{"formula": "tetragonal Nb1 S1", "sg": "P4/nmm, No. 129", "xc": "DFT (r2SCAN)", "calculated density [g/cc]": 6.513, "average nearest-neighbor distance [Å]": 2.524, "lattice parameter a [Å]": 3.389, "unit-cell parameter c [Å]": 5.548, "average S-site bond length (4 nearest neighbors) [Å]": 2.524}
{"formula": "tetragonal K2 O7 Pb1 Ta2", "sg": "I4/mmm, No. 139", "xc": "DFT (PBEsol)", "Debye temperature from elastic wave velocities [K]": 383.9}
{"formula": "tetragonal Fe1 O4 Sb1", "sg": "I41md, No. 109", "xc": "DFT-LDA", "remark": "doubtful: it includes the strain energy of another functional's geometry", "enthalpy of formation [eV atom⁻¹]": -1.51}
{"formula": "orthorhombic Ge4 La1 Ni2 Y1", "sg": "Amm2, No. 38", "case": "biaxially strained by +0.75% in the (001) plane", "xc": "DFT (r2SCAN)", "volume [Å3/atom]": 18.6}
{"formula": "hexagonal B6 Mo2 Sc1", "sg": "P6/mmm, No. 191", "xc": "SevenNet-l3i5 (machine-learned potential)", "enthalpy of formation [eV atom⁻¹]": -0.58}
{"formula": "orthorhombic Co4 Ni1 Pt3", "sg": "Immm, No. 71", "xc": "SevenNet-l3i5 (machine-learned potential)", "remark": "without LO-TO splitting", "highest-frequency Γ mode without LO–TO splitting [cm-1]": 259}
{"formula": "monoclinic Be1 Cu1 Ga1 Se3", "sg": "Cc, No. 9", "case": "biaxially strained by -0.5% in the (001) plane", "xc": "MACE-MPA-0 (machine-learned potential)", "E_strain [meV/atom]": 0.442, "mean in-plane stress σ_∥ (positive = tensile) [GPa]": -0.685}
{"formula": "orthorhombic Pb1 S3 Se2 Zn4", "sg": "Imm2, No. 44", "xc": "hybrid DFT (HSE06)", "volume [Å3/atom]": 23.8}
{"formula": "InSbS", "sg": "C2/m", "xc": "PBEsol+D3(BJ)", "hole conductivity effective mass (directional harmonic mean) [m₀]": 0.543}
{"formula": "tetragonal Ga1 Ni3 Pt4", "sg": "I4/mmm, No. 139", "xc": "MACE-MPA-0 (machine-learned potential)", "bulk modulus [GPa]": 206}
{"formula": "orthorhombic Al3 Co2 Cu3", "sg": "Pmmm, No. 47", "xc": "PET-OMat-S (machine-learned potential)", "remark": "without LO-TO splitting", "highest-frequency Γ mode without LO–TO splitting [cm-1]": 319}
{"formula": "In2Se", "sg": "Pnnm", "xc": "hybrid DFT (HSE06)", "D(E) averaged from about 0.4 eV below to about 0.4 eV above E_F [states/eV per atom]": 0.256}